First-principles data

At the HSEsol level, a (10-10)-oriented surface of Mg3Zn2CdO6 (No. 157) (14.9 Å slab) shows an ionization potential of 6.86 eV.
According to vdW-DF-cx, a (11-20)-oriented surface of Be3ZnS2Te2 (No. 160) (7.7 Å slab) has an ionization potential of 5.62 eV.
At the PBE+D3(BJ) level, a nanosheet of TiSnS4 (No. 12) (1L) shows an ionization potential of 6.33 eV.
According to PBE+D3(BJ), a nanosheet of H2P2ZrO6 (No. 164) (2 layers thick) has an ionization potential of 6.54 eV.
At the WC level, a (11-20)-oriented surface of InAlBAs3 (No. 156) (3.9 Å slab) shows an ionization potential of 5.34 eV.
According to PBEsol, the (11-20) surface of Hg3SeTe2 (P3m1) (9.1 Å film) has an ionization potential of 5.01 eV.
According to PBE, the (100) surface of TiSiO4 (Cmmm) (12.6 Å film) has an ionization potential of 7.59 eV.
At the PBE level, a (11-20)-oriented surface of SiGe (No. 156) (6.0-Å-thick slab passivated with hydrogen) shows an ionization potential of 4.75 eV.
According to LDA, a sheet of InGaSeTe (P3m1) (2 layers) (remark: doubtful) has an ionization potential of 5.59 eV.
According to r2SCAN, a (10-10)-oriented surface of cinnabar mercury telluride (5.5 Å slab) has an ionization potential of 4.54 eV. In experiments on HgTe (F-43m), the ionisation energy is 5.5 eV (photoelectric threshold).
According to HSE06, the (010) surface of ScAlN2 (C2/m) (4.5 Å film) has an ionization potential of 4.23 eV.
According to PBEsol, a (100)-oriented surface of KLaHf2O6 (No. 121) (8.5 Å slab) has an ionization potential of 5.90 eV.